When Co2Pd in P-3m1 (-3% biaxial strain in the (0001) plane, other dimensions held) is calculated with MEAM (force field), the energy relative to the unstrained cell is 39.04 meV/atom and the mean in-plane stress, positive in tension is -18.33 GPa.
We ran DFT-PBE on MgHfTa2O8 in C2, monoclinic (-0.5% uniaxial strain along [001]) and found that its energy relative to the unstrained cell is 0.274 meV/atom and its uniaxial stress, positive in tension is -1.473 GPa.
We ran rVV10 on a free-standing 2D crystal of SnPtS2Se2 (+2.4% biaxial strain in its plane) (remark: doubtful: it includes the strain energy of another functional's geometry) and found that its energy relative to the unstrained cell is 4.195 meV/atom.
We ran PET-OMat-S (machine-learned potential) on NiCo2S4 in Fd-3m, cubic (+0.8% uniaxial strain along [110]) and found that its energy relative to the unstrained cell is -0.003 meV/atom and its uniaxial stress, positive in tension is 0.746 GPa.
When ordered Sc0.5In0.25Al0.25N in R-3m, rhombohedral (-1% uniaxial strain along [0001]) is calculated with PET-OMat-S (machine-learned potential), the energy relative to the unstrained cell is 1.239 meV/atom and the uniaxial stress, positive in tension is -3.606 GPa.
We ran DFT-r2SCAN on ordered In0.5Ga0.25Al0.25P in Cm, monoclinic (-3% biaxial strain in the (001) plane) and found that its energy relative to the unstrained cell is 18.46 meV/atom and its mean in-plane stress, positive in tension is -4.412 GPa.
We ran DFT-r2SCAN on Sn2GeC in P-4m2, tetragonal (-1% biaxial strain in the (001) plane) and found that its energy relative to the unstrained cell is 2.112 meV/atom and its mean in-plane stress, positive in tension is -1.389 GPa.
When Al2TiO5 in Cmc21 (+2% uniaxial strain along [010]) is calculated with rigid-ion Morse (force field), the energy relative to the unstrained cell is 3.292 meV/atom and the uniaxial stress, positive in tension is 5.153 GPa.
When Rb4NCl in C2/m, monoclinic (-3.6% biaxial strain in the (001) plane, other dimensions held) is calculated with PET-OMat-S (machine-learned potential) (remark: doubtful: it relaxed to a cell whose proportions differ from the given one's by over 8%), the energy relative to the unstrained cell is 2.656 meV/atom and the mean in-plane stress, positive in tension is -0.219 GPa.
We ran MACE-MPA-0 (machine-learned potential) on TiSi in Cmmm, orthorhombic (+1% biaxial strain in the (010) plane) and found that its energy relative to the unstrained cell is 1.029 meV/atom and its mean in-plane stress, positive in tension is 0.960 GPa.
We ran MACE-MPA-0 (machine-learned potential) on YSc2In2N5 in R-3m (+1% biaxial strain in the (11-20) plane) and found that its energy relative to the unstrained cell is 2.446 meV/atom and its mean in-plane stress, positive in tension is 3.030 GPa.
When MoCoNiSi3 in R3m (-0.8% biaxial strain in the (0001) plane) is calculated with PET-OMAD-S (machine-learned potential), the energy relative to the unstrained cell is 1.603 meV/atom and the mean in-plane stress, positive in tension is -2.360 GPa.
We ran GFN1-xTB (tight binding) on B3NP2 in P3m1 (+0.75% uniaxial strain along [11-20]) and found that its energy relative to the unstrained cell is 0.591 meV/atom and its uniaxial stress, positive in tension is 2.514 GPa.
When ordered Li4Sr0.5Ca0.5B2O6 in P2/m, monoclinic (+1.5% shear strain between [001] and [010]) is calculated with MACE-MPA-0 (machine-learned potential), the energy relative to the unstrained cell is 0.226 meV/atom and the shear stress is 0.454 GPa.
When MnCo in R-3m, rhombohedral (+2% uniaxial strain along [11-20], other dimensions held) is calculated with MACE-MPA-0 (machine-learned potential), the energy relative to the unstrained cell is 3.705 meV/atom and the uniaxial stress, positive in tension is 5.202 GPa.
We ran DFT (LDA) on Li7Mg in P-6m2, hexagonal (+0.8% biaxial strain in the (0001) plane) (remark: doubtful: the k-mesh, or the interpolation on it, may be too coarse) and found that its energy relative to the unstrained cell is 0.228 meV/atom and its mean in-plane stress, positive in tension is 0.320 GPa.
When CdTe (+1.5% biaxial strain in the (001) plane, other dimensions held) is calculated with DFT-r2SCAN, the energy relative to the unstrained cell is 3.570 meV/atom and the mean in-plane stress, positive in tension is 1.224 GPa.
When CaZn3O4 in Amm2, orthorhombic (-2% biaxial strain in the (010) plane) is calculated with DFT (LDA), the energy relative to the unstrained cell is 6.691 meV/atom and the mean in-plane stress, positive in tension is -4.180 GPa.
We ran DFT-PBEsol on Na2Ag3Cl5 in C2/m, monoclinic (-2% biaxial strain in the (100) plane) and found that its energy relative to the unstrained cell is 2.402 meV/atom and its mean in-plane stress, positive in tension is -0.922 GPa.
We ran PBEsol+D3 on ordered Mg0.5Zn0.5O in P3m1, trigonal (-1% biaxial strain in the (0001) plane) and found that its energy relative to the unstrained cell is 0.853 meV/atom and its mean in-plane stress, positive in tension is -1.277 GPa.
When half-Heusler ErNiSb in F-43m, cubic (-2.25% biaxial strain in the (001) plane) is calculated with PET-OMat-S (machine-learned potential), the energy relative to the unstrained cell is 15.28 meV/atom and the mean in-plane stress, positive in tension is -5.518 GPa.
When γ-Li3VO4 (+3% uniaxial strain along [001]) is calculated with DFT-r2SCAN, the energy relative to the unstrained cell is 1.929 meV/atom and the uniaxial stress, positive in tension is 2.137 GPa.
We ran EAM (force field) on TiTaW2 in P-3m1, trigonal (+2% uniaxial strain along [11-20], other dimensions held) and found that its energy relative to the unstrained cell is 7.231 meV/atom and its uniaxial stress, positive in tension is 6.792 GPa.
We ran DFT-PBE on Ru4RhCoAl6 in P4mm, tetragonal (+2.25% biaxial strain in the (001) plane) and found that its energy relative to the unstrained cell is 14.64 meV/atom and its mean in-plane stress, positive in tension is 7.367 GPa.
We ran DFT-PBE on alpha-alane (AlH3) (-0.8% biaxial strain in the (0001) plane) and found that its energy relative to the unstrained cell is 0.163 meV/atom and its mean in-plane stress, positive in tension is -0.381 GPa.
We ran DFT-r2SCAN on ordered ZnS0.75Te0.25 in Cm, monoclinic (-3% biaxial strain in the (001) plane, other dimensions held) and found that its energy relative to the unstrained cell is 21.32 meV/atom and its mean in-plane stress, positive in tension is -5.951 GPa.
When Pb4SnSe5 in I4/mmm, tetragonal (+1.2% biaxial strain in the (001) plane) is calculated with GFN1-xTB (tight binding), the energy relative to the unstrained cell is 6.706 meV/atom and the mean in-plane stress, positive in tension is 3.403 GPa.
We ran MACE-MPA-0+D3(BJ) (machine-learned potential) on InSbSe2Te in R3m, rhombohedral (+1% biaxial strain in the (0001) plane) and found that its energy relative to the unstrained cell is 1.066 meV/atom and its mean in-plane stress, positive in tension is 0.614 GPa.
We ran PET-OMat-S (machine-learned potential) on ordered Al0.75In0.25P in Amm2, orthorhombic (+0.75% uniaxial strain along [100]) and found that its energy relative to the unstrained cell is 0.417 meV/atom and its uniaxial stress, positive in tension is 0.801 GPa.
When LaGaO3 in Imma, orthorhombic (+1.5% uniaxial strain along [001], other dimensions held) is calculated with MACE-MPA-0+D3(BJ) (machine-learned potential), the energy relative to the unstrained cell is 2.754 meV/atom and the uniaxial stress, positive in tension is 4.881 GPa.
We ran SevenNet-l3i5 (machine-learned potential) on Cs2Zn3ZrF12 in R-3m (+2.4% biaxial strain in the (0001) plane) and found that its energy relative to the unstrained cell is 5.461 meV/atom and its mean in-plane stress, positive in tension is 1.997 GPa.
When GeSi3 in P-4m2 (-1% biaxial strain in the (100) plane) is calculated with GFN1-xTB (tight binding), the energy relative to the unstrained cell is 2.280 meV/atom and the mean in-plane stress, positive in tension is -1.630 GPa.